{"formula": "tetragonal NaNbO₃", "sg": "P4/mbm", "case": "under biaxial strain of +1% in the (110) plane", "xc": "CHGNet 0.3.0 (machine-learned potential)", "energy relative to the unstrained cell [meV/atom]": 2.840, "mean in-plane stress, positive in tension [GPa]": 3.637}
{"formula": "InGa2AlO6", "sg": "Cm", "case": "-1.6% biaxial strain in the (001) plane", "xc": "DFT (PBE)", "remark": "doubtful", "hole mass (harmonic mean over directions) [m_e]": 5.186}